Simulation summary

Task: estimate the LAK on r2SCAN geometries result for an O atom (bonded to 3 In and 1 Zn; 3.68 Å from the defect) at an O vacancy with one H 3.9 Å away (charge +1; as H on metal; the missing O was bonded to 1 In and 3 Zn; the metals nearest to the vacant site are Zn at 2.0 Å, Zn at 2.1 Å, Zn at 2.4 Å, In at 2.5 Å and In at 3.0 Å) in amorphous In-Ga-Zn oxide (In:Ga:Zn = 3:1:1) (remark: such values missed their lab check; a learned potential made the glass).
Answer: NQCC C_Q for ¹⁷O 1.73 MHz

Task: estimate the r2SCAN result for an O atom (bonded to 3 Ga; 2.37 Å from the defect) at an O vacancy holding two H (charge 0; as two H on metals; the missing O was bonded to 3 Ga; nearest metals Ga at 1.6 Å, Ga at 2.0 Å, Ga at 2.1 Å, Ga at 3.0 Å and Ga at 3.6 Å) in a-Ga2O3 (remark: such values missed their lab check; a learned potential made the glass).
Answer: NQCC C_Q for ¹⁷O 5.34 MHz and electric-field-gradient (EFG) asymmetry η 0.44

Task: estimate the r2SCAN result for an O atom (bonded to 3 In; 1.50 Å from the defect) at an O vacancy holding two H (charge +2; as one H on metal and a hydroxyl; the missing O was bonded to 4 In; nearest metals In at 2.2 Å, In at 2.2 Å, In at 2.2 Å, In at 2.7 Å and In at 3.8 Å) in a-InGaO (In:Ga = 3:1) (remark: such values missed their lab check; a learned potential made the glass).
Answer: NQCC C_Q for ¹⁷O 4.34 MHz and electric-field-gradient (EFG) asymmetry η 0.38

Q: What does r2SCAN give for an O atom (bonded to 1 In and 2 Ga; 3.63 Å from the defect) at an O vacancy (charge 0; the missing O was bonded to 3 In and 1 Ga; nearest metals In at 1.7 Å, Ga at 2.1 Å, In at 2.3 Å, In at 2.4 Å and Ga at 3.0 Å) in a-InGaO (In:Ga = 1:2) (remark: such values missed their lab check; a learned potential made the glass)?
A: The NQCC C_Q for ¹⁷O is 4.26 MHz and the electric-field-gradient (EFG) asymmetry η is 0.29.

Task: estimate the LAK on r2SCAN geometries result for an O atom (bonded to 3 Ga; 2.69 Å from the defect) at an O vacancy (charge 0; the missing O was bonded to 2 Ga and 1 Zn; nearest metals Ga at 1.2 Å, Ga at 1.6 Å, Zn at 2.5 Å, Ga at 3.1 Å and Ga at 3.3 Å) in a-GaZnO (Ga:Zn = 5:1) (remark: such values missed their lab check; a learned potential made the glass).
Answer: NQCC C_Q for ¹⁷O 5.72 MHz

Task: estimate the LAK on r2SCAN geometries result for an O atom (bonded to 1 Ga and 2 Zn; 2.98 Å from the defect) at interstitial H (charge -1; as H on metal; nearest metals Ga at 1.6 Å, Zn at 1.8 Å, Zn at 3.0 Å, Ga at 3.4 Å and Ga at 3.4 Å) in a-GaZnO (Ga:Zn = 2:1) (remark: such values missed their lab check; a learned potential made the glass; usually not the lowest form at this charge).
Answer: NQCC C_Q for ¹⁷O 4.86 MHz

Task: estimate the r2SCAN with semicore states result for an O atom (bonded to 1 In and 3 Zn at 1.94 to 2.35 Å) in a-InZnO (In:Zn = 1:2) (sample 5, generated by quenching, no defect introduced) (remark: such values missed their lab check; a learned potential made the glass).
Answer: NQCC C_Q for ¹⁷O -3.17 MHz

Q: What does HSE06 on r2SCAN geometries give for an O atom (bonded to 3 In and 1 Zn; 2.77 Å from the defect) at interstitial H (charge -1; as H on metal; nearest metals Zn at 1.6 Å, In at 1.9 Å, Zn at 2.2 Å, Zn at 3.1 Å and In at 3.2 Å) in a-InZnO (In:Zn = 1:5) (remark: such values missed their lab check; a learned potential made the glass; usually not the lowest form at this charge; includes a lasting rearrangement of the glass)?
A: The NQCC C_Q for ¹⁷O is -2.58 MHz.

Task: estimate the HSE06 on r2SCAN geometries result for an O atom (bonded to 1 In, 1 Ga and 2 Zn; 3.03 Å from the defect) at interstitial H (charge -1; as a hydroxyl; nearest metals Zn at 2.3 Å, Zn at 2.4 Å, In at 2.5 Å, Zn at 2.7 Å and Ga at 2.8 Å) in amorphous InGaZnO_x (In/Ga/Zn molar ratio 5/1/3) (remark: such values missed their lab check; a learned potential made the glass; the structure isn't a minimum in HSE06; it may ionize in a larger cell; metals trap two of the electrons, and in HSE06 such forms are almost never as stable as charge +1; includes a lasting rearrangement of the glass).
Answer: NQCC C_Q for ¹⁷O -2.49 MHz

Q: What does r2SCAN give for an O atom (bonded to 1 Ga and 3 Zn; 2.63 Å from the defect) at interstitial H (charge -1; as H on metal; nearest metals Zn at 1.7 Å, Zn at 1.7 Å, Zn at 2.6 Å, Ga at 2.7 Å and Zn at 2.7 Å) in a-GaZnO (Ga:Zn = 1:2) (remark: such values missed their lab check; a learned potential made the glass; usually not the lowest form at this charge; the sign means little, as η is near 1)?
A: The NQCC C_Q for ¹⁷O is -2.04 MHz and the electric-field-gradient (EFG) asymmetry η is 0.90.

Q: What does LAK on r2SCAN geometries give for an O atom (bonded to 3 In; 3.67 Å from the defect) at an O vacancy (charge +2; the missing O was bonded to 4 In; nearest metals In at 2.3 Å, In at 2.4 Å, In at 2.6 Å, In at 2.7 Å and Ga at 3.3 Å) in amorphous InGaZnO_x (In/Ga/Zn molar ratio 3/2/1) (remark: such values missed their lab check; a learned potential made the glass; the structure isn't a minimum in HSE06)?
A: The NQCC C_Q for ¹⁷O is 5.15 MHz.

Q: What does r2SCAN with semicore states give for an O atom (bonded to 2 In and 1 Ga at 1.86 to 2.18 Å) in a-InGaO (In:Ga = 1:1) (sample 6, generated by quenching, no defect introduced) (remark: such values missed their lab check; a learned potential made the glass)?
A: The NQCC C_Q for ¹⁷O is 5.60 MHz.

Q: What does LAK on r2SCAN geometries give for an O atom (bonded to 2 In and 1 Ga; 3.21 Å from the defect) at interstitial H (charge +1; as a hydroxyl; nearest metals Ga at 2.5 Å, Ga at 2.5 Å, Ga at 3.3 Å, Zn at 3.4 Å and Ga at 3.5 Å) in amorphous InGaZnO_x (In/Ga/Zn molar ratio 1/3/2) (remark: such values missed their lab check; a learned potential made the glass)?
A: The NQCC C_Q for ¹⁷O is 5.21 MHz.

Q: What does r2SCAN give for an O atom (bonded to 2 In and 1 Ga; 3.73 Å from the defect) at an O vacancy (charge 0; the missing O was bonded to 3 In; nearest metals In at 1.8 Å, In at 2.0 Å, In at 2.5 Å, Zn at 3.4 Å and Ga at 3.5 Å) in amorphous InGaZnO_x (In/Ga/Zn molar ratio 2/3/1) (remark: such values missed their lab check; a learned potential made the glass; the sign means little, as η is near 1)?
A: The NQCC C_Q for ¹⁷O is -4.02 MHz and the electric-field-gradient (EFG) asymmetry η is 0.98.

Q: What does HSE06 on r2SCAN geometries give for an O atom (bonded to 1 Ga and 3 Zn; 3.89 Å from the defect) at an O vacancy (charge +2; the missing O was bonded to 2 Ga and 1 Zn; nearest metals Ga at 2.0 Å, Ga at 2.1 Å, Zn at 2.5 Å, Ga at 3.3 Å and Ga at 3.4 Å) in a-GaZnO (Ga:Zn = 1:1) (remark: such values missed their lab check; a learned potential made the glass; the sign means little, as η is near 1)?
A: The NQCC C_Q for ¹⁷O is -2.95 MHz.

Q: What does r2SCAN with semicore states give for an O atom (bonded to 2 In and 2 Zn at 1.95 to 2.32 Å) in a-InZnO (In:Zn = 1:3) (sample 5, generated by quenching, no defect introduced) (remark: such values missed their lab check; a learned potential made the glass)?
A: The NQCC C_Q for ¹⁷O is 2.69 MHz.